Calculated properties

## BaMgPd2 (space group R-3m)
SOGGA results
DOS within ~0.2 eV of EF: 0.422 states/eV per atom
Fermi-surface average of vF: 5.266 10⁵ m/s

## ScAu2Zn intermetallic (space group P4/mmm, No. 123)
OFR2 results
DOS within ~0.2 eV of EF: 0.402 states/eV per atom
Fermi-surface average of vF: 7.305 10⁵ m/s

## YCoAl2 (space group Cmcm), +1.5% uniaxial strain along [100]
HSE06 results
DOS within ~0.2 eV of EF: 0.512 states/eV per atom
ΔE vs. the undeformed cell: 1.534 meV/atom
uniaxial normal stress (compression negative): 1.852 GPa

## Ta5Rh intermetallic (space group P4/mmm, No. 123), ε_biax = -1% in the (001) plane
HSE12 results
DOS within ~0.2 eV of EF: 0.559 states/eV per atom
ΔE vs. the undeformed cell: 2.957 meV/atom
⟨σ∥⟩ (tension positive): -2.958 GPa

## strontium copper silicide SrCu3Si2 (space group P6/mmm, No. 191)
revTPSS results
DOS within ~0.2 eV of EF: 0.373 states/eV per atom

## WCo3Al2 intermetallic (space group P4/mmm, No. 123), ε_biax = -1.5% in the (001) plane
r2SCAN results
DOS within ~0.2 eV of EF: 0.390 states/eV per atom
ΔE vs. the undeformed cell: 7.539 meV/atom
⟨σ∥⟩ (tension positive): -6.745 GPa

## Zr4RhIn intermetallic (space group P4/mmm, No. 123)
r2SCAN results
DOS within ~0.2 eV of EF: 0.665 states/eV per atom

## RuCo2Ga intermetallic (space group Fm-3m, No. 225)
LDA results
DOS within ~0.2 eV of EF: 1.239 states/eV per atom
Fermi-surface average of vF: 1.863 10⁵ m/s
spin polarisation near the Fermi level: -46.13 %
elastic tensor component C11: 238.3 GPa
elastic tensor component C12: 245.2 GPa
elastic tensor component C44: 122.2 GPa

## titanium nitride TiN (space group P-62m, No. 189)
SCAN results
DOS within ~0.2 eV of EF: 0.823 states/eV per atom

## HfAuCuZn (space group F-43m)
r2SCAN results
DOS within ~0.2 eV of EF: 0.340 states/eV per atom
Fermi-surface average of vF: 6.264 10⁵ m/s

## iridium palladium oxide IrPdO2 (space group R-3m, No. 166)
WC+SOC results
DOS within ~0.2 eV of EF: 0.328 states/eV per atom
Fermi-surface average of vF: 2.831 10⁵ m/s

## Hf2Ta2C3N (space group Pmmm)
LDA results
DOS within ~0.2 eV of EF: 0.231 states/eV per atom

## Bi1 Sb1 Sc2 (space group P63/mmc, No. 194), at 1.5 GPa
PBEsol results
DOS within ~0.2 eV of EF: 0.240 states/eV per atom

## ε-Ti2N, under uniaxial strain of -1.5% in the [110] direction
r2SCAN results
DOS within ~0.2 eV of EF: 0.456 states/eV per atom
ΔE vs. the undeformed cell: 3.474 meV/atom
uniaxial normal stress (compression negative): -6.053 GPa

## Ni2AuCu3 intermetallic (space group P4/mmm, No. 123)
r2SCAN results
DOS within ~0.2 eV of EF: 0.653 states/eV per atom

## L12 Fe3Pt, ε_biax = -1.5% in the (111) plane
r2SCAN+SOC results
DOS within ~0.2 eV of EF: 0.863 states/eV per atom
highest spin magnetic moment among all atomic sites: 3.036 Bohr magnetons
largest orbital moment magnitude on any atom: 0.089 Bohr magnetons
measured: unstrained Fe3Pt (Cu3Au type, Pm-3m): ordered moment = 2.7 μB (for Fe, 4.2 K, atomically ordered)

## YIrGa5 intermetallic (space group P4/mmm, No. 123)
vdW-DF-C09 results
DOS within ~0.2 eV of EF: 0.281 states/eV per atom

## LaCu2Ga intermetallic (space group R-3m, No. 166)
PBEsol results
DOS within ~0.2 eV of EF: 0.709 states/eV per atom
Fermi-surface average of vF: 4.056 10⁵ m/s
Hill-averaged shear modulus GH: 30.72 GPa
E_Hill: 81.97 GPa
elastic tensor component C11: 154.2 GPa
elastic tensor component C12: 61.63 GPa

## Ta6NiPt3 intermetallic (space group Amm2, No. 38)
HSE06 results
DOS within ~0.2 eV of EF: 0.602 states/eV per atom

## Si (space group Cmcm, No. 63)
rVV10 results
DOS within ~0.2 eV of EF: 0.401 states/eV per atom
Fermi-surface average of vF: 14.31 10⁵ m/s

## NiAu2In intermetallic (space group P4/mmm, No. 123)
r2SCAN results
DOS within ~0.2 eV of EF: 0.542 states/eV per atom
Fermi-surface average of vF: 6.216 10⁵ m/s

## ScZrCoZn intermetallic (space group P4mm, No. 99)
mBEEF results
DOS within ~0.2 eV of EF: 0.697 states/eV per atom
Fermi-surface average of vF: 2.914 10⁵ m/s
spin polarisation near the Fermi level: -0.62 %
highest spin magnetic moment among all atomic sites: 1.512 Bohr magnetons

## Ga2B3As3Sb2 (space group Imm2)
LDA results
DOS within ~0.2 eV of EF: 0.057 states/eV per atom

## scandium aluminum carbide Sc3AlC (space group P63/mmc, No. 194)
MS-PBEl results
DOS within ~0.2 eV of EF: 0.269 states/eV per atom

## ordered Sn0.5Ge0.25Si0.25 (space group Pmm2, No. 25), at 0.5 GPa
mBEEF results
DOS within ~0.2 eV of EF: 0.025 states/eV per atom

## scandium germanide ScGe (space group Cmcm, No. 63)
WC results
DOS within ~0.2 eV of EF: 0.504 states/eV per atom
Fermi-surface average of vF: 4.474 10⁵ m/s

## CuRh2Pt intermetallic (space group I-4m2, No. 119)
HSEsol results
DOS within ~0.2 eV of EF: 0.526 states/eV per atom
Fermi-surface average of vF: 4.730 10⁵ m/s

## tantalum carbide Ta2C (space group P-31m, No. 162)
rVV10 results
DOS within ~0.2 eV of EF: 0.368 states/eV per atom

## La2Cu intermetallic (space group P-3m1, No. 164)
r2SCAN results
DOS within ~0.2 eV of EF: 0.927 states/eV per atom
free-carrier plasma energy in the c direction: 4.290 eV
(ρλ)_c: 12.62 10⁻¹⁶ Ω m²

## ZrAlGa2 (space group P4/mmm), on the lattice of ZrZnGa2
r2SCAN+SOC results
DOS within ~0.2 eV of EF: 0.413 states/eV per atom
Fermi-surface average of vF: 7.594 10⁵ m/s

## In2Al (space group I4/mcm)
rev-vdW-DF2 results
DOS within ~0.2 eV of EF: 0.419 states/eV per atom

## ZrAuHg4 intermetallic (space group P6/mmm, No. 191)
r2SCAN results
DOS within ~0.2 eV of EF: 0.475 states/eV per atom